Computed values

[r2SCAN+rVV10] amorphous SiO₂ with 4.1 OH per 100 Å² of surface, reaction O-[C3H9Si]* + WF6 → O-WF5* + [C3H9Si]F at a full inhibitor layer of (dimethylamino)trimethylsilane (bound by SiMe3(NMe2) + H* → SiC3H9* + C2H7N; 2.8 per nm²), 1.45 nm² supercell (remark: not checked against measurements; one patch of a glass that a learned potential made; the slab has a lower form): ETS − E(separated reactants) = 1.18 eV, transition-state energy relative to the adsorbed state = 1.53 eV, final-state energy with products adsorbed, relative to reactants at infinite separation = -0.36 eV, reaction energy between isolated reactants and isolated products = -0.34 eV
[optB88-vdW//r2SCAN+rVV10] amorphous Si3N4 with 4.3 NH2 and 4.3 NH per nm², reaction RuCpEt(CO)2 → Ru(C5H5)Et(CO)* + CO (RuCpEt(CO)2 = dicarbonyl(cyclopentadienyl)(ethyl)ruthenium) at a full inhibitor layer of acetic acid (bound by AcOH + NH2* → C2H3O2* + NH3; 4.3 per nm²), less one molecule per cell,, 1.16 nm² cell (remark: not checked against measurements; an unconfirmed saddle; its edge-sharing tetrahedra may be unusually reactive; one patch of a glass that a learned potential made; the slab has a lower form): ETS − E(separated reactants) = 1.28 eV, transition-state energy relative to the adsorbed state = 2.30 eV, transition-state destabilization by the inhibitor (positive if raised), inhibited minus uninhibited surface at their respective best sites = 0.10 eV
[rev-vdW-DF2//r2SCAN+rVV10] clean Ru(0001) surface, reaction [C6H5N]H* + Ru(EtCp)(dmpd) → [C6H5N]Ru(EtCp)* + Hdmpd (Ru(EtCp)(dmpd) = (2,4-dimethylpentadienyl)(ethylcyclopentadienyl)ruthenium) at a full inhibitor layer of aniline (bound by aniline → C6H6N* + ½ H2; 1.9 per nm²), 1.57 nm² supercell (remark: not checked against measurements): ETS − E(separated reactants) = 1.18 eV, transition-state energy relative to the adsorbed state = 2.08 eV, final-state energy with products adsorbed, relative to reactants at infinite separation = 0.67 eV, reaction energy between isolated reactants and isolated products = -0.87 eV